DFT results

HSE06 hybrid DFT predicts that the (101) surface of Ti<sub>4</sub>NiGe<sub>3</sub> (space group I4/mcm) (film 11.0 angstroms in thickness) has a computed E<sub>g</sub> of 0.00 eV. HSE06 hybrid DFT gives the (110) surface of Sc<sub>5</sub>RhAu<sub>4</sub> (space group P4/mmm) (film 9.4 angstroms in thickness) a computed E<sub>g</sub> of 0.00 eV. HISS gives the (010) surface of LiSnBr<sub>3</sub> (space group P2<sub>1</sub>/m) (film 6.5 angstroms in thickness) a computed E<sub>g</sub> of 3.23 eV. HSE06 hybrid DFT gives Ga on the Sb site in Mg<sub>3</sub>Pd<sub>4</sub>Sb (space group R-3m) (1 out of 4) a substitutional energy of -0.12 eV.